Simulation summary

According to r2SCAN+D3(BJ), SrZn2As2 (P-3m1) (remark: doubtful: it includes the strain energy of another functional's geometry) has a formation energy of -0.8 eV/atom.

According to MS-B86bl, HfZrMoRh (P4mm, no. 99) has a formation energy of -0.5 eV/atom.

At the hybrid DFT (HSE06) level, ordered Cs0.5Rb0.5CaSb (P4mm, no. 99) shows a formation energy of -0.9 eV/atom.

According to DFT (r2SCAN), CaY2SnN (P4/mmm, no. 123) has a formation energy of -1.2 eV/atom.

At the DFT (LDA) level, Ag4CaAs2 (R-3m, no. 166) shows a formation energy of -0.3 eV/atom.

At the PET-MAD-S 1.6 (machine-learned potential) level, ordered In0.5Ga0.25Al0.25S (I-4, no. 82) shows a formation energy of -0.8 eV/atom.

At the optB86b-vdW level, ZrSn3S8 (R-3m, no. 166) (remark: doubtful: it includes the strain energy of another functional's geometry) shows a formation energy of -0.8 eV/atom.

At the hybrid DFT (HSE06) level, MoNi5 (P-62m, no. 189) shows a formation energy of 0.2 eV/atom.

According to DFT (LDA), ZnGeO3 (R-3c) has a formation energy of -1.8 eV/atom.

At the DFT (LDA) level, SrCa2O3 (P-3m1) (remark: doubtful: it includes the strain energy of another functional's geometry) shows a formation energy of -3.2 eV/atom.

At the DFT (r2SCAN) level, GaAl5P5As (Cm, no. 8) shows a formation energy of -0.7 eV/atom.

According to r2SCAN+rVV10, Mg4TaNbN6 (C2) has a formation energy of -1.3 eV/atom.